Computed values

DFT-HSE06 predicts that InS$_2$SbSe (R$\bar{3}$m, No. 166) has a theoretical least direct gap of 1.21 eV.
DFT-HSE06 gives PbCuScS3 (Cmcm) a theoretical least direct gap of 2.36 eV.